Simulation summary

compound & symmetry & system & theory & remark & result \\
\hline
KCaAg$_{8}$Au$_{2}$ & Pmmm & (010) face & DFT (PBEsol) & - & surface energy 0.79 J/m2 \\
CuScS2 & Pnma & (001) surface & r2SCAN meta-GGA & - & surface energy 0.58 J/m2 \\
Ca$_{2}$RhO$_{4}$ & Cmce & - & r2SCAN, for the best-conducting or the mean polarisation & - & energy of the lowest plasmon for the best-conducting or the mean polarisation 1.13 eV \\
Na4Mo3CrSi4B4P16 & R3m & temperature: 300 & Boltzmann equation in PET-MAD, on a structure that the potential relaxed and DFT didn't & - & share of the heat-carrying phonons' scattering that is by four-phonon collisions at 300 K by the Boltzmann equation in a learned potential 7.1 %; free path beyond which half of the heat is carried at 300 K by the Boltzmann equation in a learned potential 55.8 nm; lattice thermal conductivity along a at 300 K by the Boltzmann equation in a learned potential 14.29 W/(m K); lattice thermal conductivity along b at 300 K by the Boltzmann equation in a learned potential 14.29 W/(m K); lattice thermal conductivity along c at 300 K by the Boltzmann equation in a learned potential 2.34 W/(m K) \\
HfGeBr4Cl2 & P1 & - & r2SCAN meta-GGA & - & formation energy -1.38 eV/atom \\
barium metatantalate & P4/mmm & - & r2SCAN meta-GGA & - & formation energy -3.23 eV/atom \\
ordered Cd$_{0.15}$Zn$_{0.85}$O & Pmm2 & - & HSE06 hybrid DFT & - & computed band gap 1.89 eV \\
SrRh$_{2}$Bi$_{2}$ & P4/nmm & - & r2SCAN meta-GGA & the magnetic order is undecided & magnetic moment 0.00 μB/atom \\